First-principles data

* gaseous GeMe3(NCO)⁺, doublet, cation of: (isocyanato)trimethylgermane: ωB97X-D3(BJ) maximum Hirshfeld α − β electron population of any one Me ligand 0.65, Hirshfeld spin population on the isocyanato ligand 0.12
* gaseous AuMe3(PMe3)⁺, doublet, cation of: trimethyl(trimethylphosphine)gold: ωB97X-D3(BJ) maximum Hirshfeld α − β electron population of any one Me ligand 0.42, spin population on PMe₃ (Hirshfeld) 0.02